Calculated properties

C [Fd-3m], H on C's site, neutral, 1 unpaired electron, H relaxed off the site; PBEsol (partly with r2SCAN force constants) + T-matrix and Boltzmann transport (remark: the same calculation in r2SCAN missed its lab check; leaves out scattering by the defect's spin or reorientation; from a small supercell, whose images affect the defect strongly); κ_ph (T = 300 K, n_def = 1 × 10¹⁷ cm⁻³): 2290 W m-1 K-1; lattice thermal conductivity (LTC) with 1 × 10^18 defects/cm^3 at room temperature: 2140 W m-1 K-1; phonon thermal conductivity at room temperature and a defect density of 1 × 10¹⁹ cm⁻³: 1430 W m-1 K-1; lattice thermal conductivity at room temperature for a defect concentration of 1 × 10²⁰ cm⁻³: 520 W m-1 K-1
beta-SiC, Ni_{Si} defect, 1E20 defects/cc, defect charge +2, free-carrier scattering off; PBEsol (partly with r2SCAN force constants) + T-matrix and Boltzmann transport (remark: the same calculation in r2SCAN missed its lab check on dopants that give free carriers; may not be converged in the phonon mesh; from a small supercell, whose images affect the defect strongly); κ_L (300 K, defect mass perturbation only): 293 W m-1 K-1
wurtzite AlN, Na_{Al} defect, 1E20 defects/cc, defect charge -2, free-carrier scattering off; HSE06 (partly with r2SCAN force constants) + T-matrix and Boltzmann transport (remark: the same calculation in r2SCAN missed its lab check on dopants that give free carriers; the defect's scattering is probably a little low); lattice thermal conductivity perpendicular to the c axis at room temperature: 179 W m-1 K-1; lattice thermal conductivity along the c axis at room temperature: 166 W m-1 K-1
diamond cubic Si [Fd-3m], Ru on Si's site, neutral, 1e20 defects/cm³; PBEsol (partly with r2SCAN force constants) + T-matrix and Boltzmann transport (remark: the same calculation in r2SCAN missed its lab check; from a small supercell, whose images affect the defect strongly); phonon thermal conductivity at room temperature with mean free paths limited to 20 nm by boundary scattering: 11.8 W m-1 K-1; phonon thermal conductivity at room temperature with mean free paths limited to 100 nm by boundary scattering: 21.9 W m-1 K-1; phonon thermal conductivity at room temperature with mean free paths limited to 1000 nm by boundary scattering: 34.4 W m-1 K-1